Calculated properties

We ran r2SCAN meta-GGA on NbPtSi in F$\bar{4}$3m (external pressure of 16 GPa) and found that its electronic DOS in a window of about ±0.2 eV centered on the Fermi energy is 1.225 states/eV per atom and its average Fermi velocity is 2.508 10⁵ m/s.
We ran revPBE on RhCu2 in I4/mmm (on the lattice of CoCu2) and found that its electronic DOS in a window of about ±0.2 eV centered on the Fermi energy is 0.873 states/eV per atom and its average Fermi velocity is 3.677 10⁵ m/s.